Calculated properties

In the lab, Fe3Ge (cubic, Pm-3m) shows a saturation moment per atom of 1.65 μB. According to DFT (LDA), L12 Fe3Ge (spins parallel) has a magnetic moment per atom of 1.54 μB/atom.
At the rVV10 level, C6H8N3O5Re (space group P-1) shows a bulk modulus B_0 of 15 GPa.
At the rev-vdW-DF2 level, W2Re2S5Te3 (space group P3m1) (-1% biaxial strain in the (0001) plane) shows a volume of 19.7 Å3/atom.
According to r2SCAN+SOC, BaSrZn6In (space group P-3m1) (P-3m1 order with 0% unlike pairs) has a D(E) averaged from about 0.4 eV below to about 0.4 eV above E_F of 0.446 states/eV per atom.
At the DFT-PBEsol level, CuIn3P2Te2 (space group P-4m2) shows an a of 4.262 angstrom, a c lattice constant of 12.09 angstrom, a D_calc of 5.481 g/cm^3 and a mean nearest-neighbour (NN) spacing of 2.555 angstrom.
At the BEEF-vdW level, Sr3Rh7Cu2 (space group R-3m) (remark: doubtful: it includes the strain energy of another functional's geometry) shows a formation energy of -0.20 eV per atom.
At the MACE-MPA-0 (machine-learned potential) level, Pt4Cu3Al (space group I4/mmm) shows a stiffness matrix element C44 of 97.60 GPa, a ν_VRH of 0.339, an isotropic aggregate V_P of 4.307 km s⁻¹, an aggregate shear-wave velocity V_S of 2.127 km s⁻¹ and a Debye temperature from elastic wave velocities of 295.4 K.
According to DFT-HSE06, SnHg3S4 (space group P-43m) has a D_calc of 6.334 g/cm^3, a mean nearest-neighbour (NN) spacing of 2.605 angstrom, an a of 6.060 angstrom and an average Sn-site bond length (4 nearest neighbors) of 2.755 angstrom.
At the MS0 level, MgZrAu (space group P-62m) (remark: doubtful: it relaxed to a cell whose proportions differ from the given one's by over 8%) shows a formation energy of -0.59 eV per atom.
According to DFT-PBEsol, BaHfAsPO8 (space group Cm) (+2.4% biaxial strain in the (100) plane) (remark: doubtful) has an average electron effective mass of 0.73 mₑ.
According to DFT (LDA), Ta2WNbSe8 (space group P-6m2) has a D(E) averaged from about 0.4 eV below to about 0.4 eV above E_F of 0.550 states/eV per atom.
At the DFT (LDA) level, Ba2CaMgCd2Sb2As2 (space group Cm) (remark: doubtful: it includes the strain energy of another functional's geometry) shows a formation energy of -0.85 eV per atom.